According to DFT-PBEsol, AgNi4Sn (space group F-43m) has a mean atomic volume of 12.9 Å³ per atom.
At the r²SCAN+D3(BJ) level, LaIr2Al2 (space group P4/nmm) shows a mean atomic volume of 18.6 Å³ per atom.
According to PET-OMat-S (machine-learned potential), VRhNi2 (space group P4/mmm) has a mean atomic volume of 12.1 Å³ per atom.
At the DFT-PBEsol level, U2RhC2 (space group I4/mmm) shows a mean atomic volume of 14.4 Å³ per atom.